At the DD-PBE0 on HSE06 geometries level, Mo_{Hf} in monoclinic HfO2 [P2_1/c] (charge +1, spin 1/2, about C1 symmetry, nucleus: O with 1 Mo at 1.93 Å and 2 Hf at 2.13 to 2.21 Å, 1.93 Å from the atom with the most spin) shows a ¹⁷O A_iso of 0.29 MHz, an anisotropic ¹⁷O hyperfine coupling constant b (A∥ = a + 2b) of -6.91 MHz, an oxygen-17 quadrupole coupling constant (QCC) of -3.13 MHz and an integrated spin magnetization in the atom's Voronoi volume of 0.033 electrons.

At the DD-PBE0 on HSE06 geometries level, Cu_{i} in alpha-quartz SiO2 [P3_221] (charge +2, spin 1/2, about C1 symmetry, nucleus: O with 2 Si at 1.63 to 1.67 Å, 2.4 Å from the atom with the most spin) shows a ¹⁷O A_iso of -10.5 MHz, an anisotropic ¹⁷O hyperfine coupling constant b (A∥ = a + 2b) of -2.41 MHz and an integrated spin magnetization in the atom's Voronoi volume of 0.009 electrons.